Q: What does SCAN give for cubic ScCs3Cl6 (Fm-3m) (remark: doubtful)?
A: The harmonic mean of the directional hole effective masses is 3.616 m0.

Q: What does DFT (PBEsol) give for monoclinic K6Si2O7 (P2_1/c) (remark: doubtful)?
A: The harmonic mean of the directional hole effective masses is 7.288 m0.

Task: estimate the DFT (PBEsol) result for a nanosheet of GaInSSe.
Answer: harmonic mean of the directional hole effective masses 2.865 m0

Q: What does DFT (PBE) give for InAlO3 (R-3c)?
A: The harmonic mean of the directional hole effective masses is 1.766 m0.

Task: estimate the r2SCAN meta-GGA result for rhombohedral ordered In1.5Al0.5O3 (R3) (remark: doubtful).
Answer: harmonic mean of the directional hole effective masses 1.711 m0

Q: What does DFT (PBE) give for monoclinic Al3BiO6 (Pm) (remark: doubtful: the gap is so narrow that the bands may be inverted)?
A: The harmonic mean of the directional hole effective masses is 3.255 m0.

Task: estimate the PBE+D3(BJ) result for monoclinic ordered Ge0.25Si0.75O2 (C2) (ε_biax = -0.8% in the (001) plane).
Answer: harmonic mean of the directional hole effective masses 2.362 m0

Task: estimate the DFT-LDA result for trigonal WSSe (P-3m1) (under uniaxial strain of +2% in the [11-20] direction, other dimensions fixed).
Answer: harmonic mean of the directional hole effective masses 0.720 m0

Task: estimate the DFT (PBEsol) result for monoclinic W2GaCuO8 (P2) (remark: doubtful).
Answer: harmonic mean of the directional hole effective masses 3.195 m0

Task: estimate the revPBE result for monoclinic MoZrO5 (Pm) (ε_biax = +1% in the (010) plane).
Answer: harmonic mean of the directional hole effective masses 1.943 m0, strain energy 2.257 meV/atom and average in-plane normal stress (+ tensile, − compressive) 2.433 GPa

Task: estimate the MS2 result for TaNb2VO10 (Pm).
Answer: harmonic mean of the directional hole effective masses 2.477 m0

Task: estimate the DFT (PBE) result for tetragonal AgLiCl2 (P4/mmm).
Answer: harmonic mean of the directional hole effective masses 0.660 m0, G_VRH 10.91 GPa, polycrystalline Young's modulus (Hill) 29.83 GPa, elastic constant C11 52.45 GPa and elastic constant C12 29.44 GPa

Task: estimate the DFT (PBE) result for rock-salt AgCl (sheared by +1.5% between the [001] and [110] axes) (remark: doubtful).
Answer: harmonic mean of the directional hole effective masses 0.735 m0

Q: What does LAK give for rhombohedral FeLa2NaO6 (R-3) (remark: doubtful)?
A: The harmonic mean of the directional hole effective masses is 4.056 m0.

Task: estimate the revTPSS result for tetragonal ordered GaP0.5As0.5 (P-4m2).
Answer: harmonic mean of the directional hole effective masses 0.163 m0

Q: What does DFT (PBE) give for trigonal ScInCu2O4 (P-31m) (uniaxial strain ε = +3% along [0001])?
A: The harmonic mean of the directional hole effective masses is 2.867 m0, the strain energy is 9.231 meV/atom and the uniaxial stress (tension positive) is 7.364 GPa.

Task: estimate the r2SCAN+D3(BJ) result for AlBN2 (P-4m2) (+1% biaxial strain in the (110) plane).
Answer: harmonic mean of the directional hole effective masses 0.702 m0, strain energy 2.038 meV/atom and average in-plane normal stress (+ tensile, − compressive) 4.612 GPa

Q: What does DFT (PBEsol) give for NaInO2 (R-3m) (+2.4% biaxial strain in the (0001) plane, other dimensions held) (remark: doubtful)?
A: The harmonic mean of the directional hole effective masses is 2.553 m0.

Task: estimate the DFT (PBEsol) result for rhombohedral NbTaLi2O6 (R3) (P = 6 GPa).
Answer: harmonic mean of the directional hole effective masses 2.307 m0

Q: What does r2SCAN meta-GGA give for SnTiO3 (Amm2) (at 2.5 GPa)?
A: The harmonic mean of the directional hole effective masses is 0.463 m0.

Q: What does vdW-DF-cx give for BTiN2Cl (I-4m2)?
A: The harmonic mean of the directional hole effective masses is 0.773 m0.

Q: What does PBEsol+U give for monoclinic VHfO4 (Cm) (remark: doubtful)?
A: The harmonic mean of the directional hole effective masses is 6.830 m0.

Task: estimate the DFT (PBE) result for sinoite (Si2N2O) (uniaxial strain ε = +1% along [100]).
Answer: harmonic mean of the directional hole effective masses 2.148 m0, strain energy 0.990 meV/atom and uniaxial stress (tension positive) 2.771 GPa

Q: What does DFT-LDA give for rhombohedral Ga2PBr (R3m)?
A: The harmonic mean of the directional hole effective masses is 0.502 m0, the G_VRH is 14.19 GPa, the polycrystalline Young's modulus (Hill) is 36.83 GPa, the elastic constant C11 is 83.34 GPa and the elastic constant C12 is 27.57 GPa.

Q: What does r2SCAN meta-GGA give for tetragonal PbZrBa2O6 (P4/mmm) (uniaxial strain ε = -1% along [001]) (remark: doubtful)?
A: The harmonic mean of the directional hole effective masses is 0.601 m0.

Task: estimate the DFT (PBE) result for Ba2CaHf3O9 (Amm2) (-2.4% uniaxial strain along [100]).
Answer: harmonic mean of the directional hole effective masses 1.323 m0 and uniaxial stress (tension positive) -7.313 GPa

Task: estimate the DFT (PBE) result for monoclinic Al2LaRbAs2 (Pm) (remark: doubtful: the gap is so narrow that the bands may be inverted).
Answer: harmonic mean of the directional hole effective masses 0.268 m0

Task: estimate the rev-vdW-DF2 result for tetragonal ordered Hf0.5Ti0.5O2 (P-42_1m) (uniaxial strain ε = -1% along [100]).
Answer: harmonic mean of the directional hole effective masses 2.204 m0, strain energy 0.474 meV/atom and uniaxial stress (tension positive) -1.351 GPa

Q: What does DFT (PBE) give for tetragonal ScAsO4 (I-4) (remark: doubtful)?
A: The harmonic mean of the directional hole effective masses is 3.402 m0, the Poisson's ratio (Hill) is 0.247 and the vL (polycrystal) is 3.303 km s⁻¹.

Q: What does PBE+D3(BJ) give for monoclinic ordered In2Te2.5S0.5 (Cm) (remark: doubtful)?
A: The harmonic mean of the directional hole effective masses is 0.784 m0.

Q: What does PW91 give for trigonal HfZr2Sr3O9 (P-3m1)?
A: The harmonic mean of the directional hole effective masses is 1.268 m0.

Task: estimate the PBE+D3(BJ) result for beta-InSe (P63/mmc) (-4.5% biaxial strain in the (0001) plane, other dimensions held).
Answer: harmonic mean of the directional hole effective masses 0.365 m0, strain energy 34.52 meV/atom and average in-plane normal stress (+ tensile, − compressive) -4.559 GPa
When unstrained InSe (hexagonal) is measured, the hole mass is 0.5 m_e (in the basal plane).